Within r2SCAN+rVV10, the reaction Hf(HCOO)3* + F* + HCOOH(g) → Hf(HCOO)4* + HF(g) at a top Hf atom (originally bonded to 6 F) on amorphous HfF$_{4}$ (1.39 nm² cell) (remark: not checked against measurements; one site of one small amorphous model) is found to have a ΔE of ligand uptake of 0.03 eV.

Within ωB97M-V//r2SCAN+rVV10, the reaction Zn(dmae)* + F* + Hdmae(g) → Zn(dmae)2* + HF(g) (dmae = 2-dimethylaminoethoxide) at a top Zn atom (originally bonded to 4 F and 1 O) on fluorinated (10$\bar{1}$0)-oriented wurtzite ZnO, fluorine areal density 11.9×10¹⁴ cm⁻² (1.34 nm² cell) (remark: not checked against measurements; the surface is metastable, as it has a lower form) is found to have a ΔE of ligand uptake of -0.33 eV.

Within ωB97M-V//r2SCAN+rVV10, the reaction Zn(HCOO)* + Cl* + HCOOH(g) → Zn(HCOO)2* + HCl(g) at a top Zn atom (originally bonded to 4 Cl) on δ-ZnCl$_{2}$ (100) slab (1.82 nm² cell) (remark: not checked against measurements) is found to have a ΔE of ligand uptake of 0.24 eV.

Within RPBE//r2SCAN+rVV10, the reaction Hf(py)* + pyridine(g) → Hf(py)2* (py = pyridine) at a top Hf atom (originally bonded to 4 O and 3 Cl) on m-HfO$_{2}$($\bar{1}$11) chlorinated to 9.2 Cl per nm² (1.31 nm² cell) (remark: not checked against measurements; a state may be metastable; crowded by its periodic images; includes the strain of a crowded layer; may include a rearrangement of the surface) is found to have a ΔE of ligand uptake of 0.36 eV.

The reaction Al(Me2amd)* + F* + H(Me2amd)(g) → Al(Me2amd)2* + HF(g) (Me2amd = N,N'-dimethylacetamidinate) at the added Al atom (originally bonded to 5 F) on α-AlF3(01-12) with one added AlF3 unit (1.92 nm² cell) was studied in r2SCAN+rVV10 (remark: not checked against measurements; a state may be metastable), where its ΔE of ligand uptake equals -0.16 eV.

Within rev-vdW-DF2//r2SCAN+rVV10, the reaction Al* + F* + SiH4(g) → AlH* + SiH3F(g) at a top Al atom (originally bonded to 3 O and 3 F) on fluorinated alpha-Al$_{2}$O$_{3}$(0001), 15.3 F/nm² (1.37 nm² cell) (remark: not checked against measurements) is found to have a ΔE of ligand uptake of 0.89 eV.

Within HSE06-D3(BJ)//r2SCAN+rVV10, the reaction Y* + PMe3(g) → Y(PMe3)* at a top Y atom (originally bonded to 8 F) on YF3(010) (1.66 nm² cell) (remark: not checked against measurements) is found to have a ΔE of ligand uptake of -1.15 eV.

The reaction ZrCl2* + F* + SiCl4(g) → ZrCl3* + SiFCl3(g) at a top Zr atom (originally bonded to 6 F) on (100) surface of β-ZrF$_{4}$ (1.54 nm² cell) was studied in rev-vdW-DF2//r2SCAN+rVV10 (remark: not checked against measurements; a state may be metastable), where its ΔE of ligand uptake equals 0.11 eV.

The reaction Cu* + CH3COOH(g) → Cu(CH3COO)* + 0.5 H2(g) at the added Cu atom (originally bonded to 3 Cu) on Cu(111) + adatom (1.37 nm² cell) was studied in rev-vdW-DF2//r2SCAN+rVV10 (remark: not checked against measurements), where its ΔE of ligand uptake equals -0.88 eV.

Within HSE06-D3(BJ)//r2SCAN+rVV10, the reaction GaCl3* + TMEDA(g) → GaCl3(TMEDA)* (TMEDA = tetramethylethylenediamine) at a top Ga atom (originally bonded to 3 O) on clean β-Ga$_{2}$O$_{3}$(010) surface (1.37 nm² cell) (remark: not checked against measurements; a state may be metastable; the surface is metastable, as it has a lower form) is found to have a ΔE of ligand uptake of -0.82 eV.

Within HSE06-D3(BJ)//r2SCAN+rVV10, the reaction In* + H(Me2amd)(g) → In(Me2amd)* + H* (on O) (Me2amd = N,N'-dimethylacetamidinate) at a top In atom (originally bonded to 5 O) on bare bixbyite In2O3(111) (1.78 nm² cell) (remark: not checked against measurements) is found to have a ΔE of ligand uptake of -1.86 eV.

Within rev-vdW-DF2//r2SCAN+rVV10, the reaction Zr* + F* + SiI4(g) → ZrI* + SiFI3(g) at a top Zr atom (originally bonded to 6 F) on (100) surface of β-ZrF$_{4}$ (1.54 nm² cell) (remark: not checked against measurements) is found to have a ΔE of ligand uptake of -0.09 eV.

The reaction Cu(OCH3)* + Cl* + CH3OH(g) → Cu(OCH3)2* + HCl(g) at a top Cu atom (originally bonded to 4 Cl) on CuCl2(001) (1.67 nm² cell) was studied in HSE06-D3(BJ)//r2SCAN+rVV10 (remark: not checked against measurements; a lower magnetic state may exist; a state may be metastable; its electronic state is in doubt), where its ΔE of ligand uptake equals 0.67 eV.

Within RPBE//r2SCAN+rVV10, the reaction Mg(acac)* + Hacac(g) → Mg(acac)2* + H* (on O) at a top Mg atom (originally bonded to 5 O) on bare MgO(100) surface (1.41 nm² cell) (remark: not checked against measurements; a state may be metastable; crowded by its periodic images) is found to have a ΔE of ligand uptake of -0.01 eV.

Within RPBE//r2SCAN+rVV10, the reaction Fe(acac)* + Cl* + Hacac(g) → Fe(acac)2* + HCl(g) at a top Fe atom (originally bonded to 5 Cl) on FeCl$_{2}$(10$\bar{1}$4) facet (1.50 nm² cell) (remark: not checked against measurements; its electronic state is in doubt) is found to have a ΔE of ligand uptake of 1.06 eV.

Within RPBE//r2SCAN+rVV10, the reaction ZrCl2* + F* + SiCl4(g) → ZrCl3* + SiFCl3(g) at a top Zr atom (originally bonded to already come out onto the surface, 6.4 Å from its site, and has 6 F) on fluorine-terminated m-ZrO$_{2}$($\bar{1}$11) with a F surface density of 18.0 nm⁻² (in a rebuilt form of the surface, 1.33 nm² cell) (remark: not checked against measurements; the surface has many rebuilt forms, and lower ones may exist; the surface is metastable, as it has a lower form) is found to have a ΔE of ligand uptake of -0.09 eV.